Computed values

Task: estimate the rev-vdW-DF2 result for the band of the O-C stretch of CH3 bonded to O (the lower in wavenumber of 2 such; one mode per cell) at the reacting site after the step Hf-O-H* + Ti(OMe)4 → Hf-O-Ti(OMe)3* + MeOH (earlier: HfCl4 binds at O-H and loses Cl as HCl, then H2O replaces the grafted group's Cl with OH, releasing HCl (three times)) on α-cristobalite SiO2(101) surface with 4.9 single silanol groups per nm² (lateral cell size 1.6 nm²) (remark: such values missed their lab check in r2SCAN+rVV10; the product may have lower forms).
Answer: harmonic wavenumber 1056 cm-1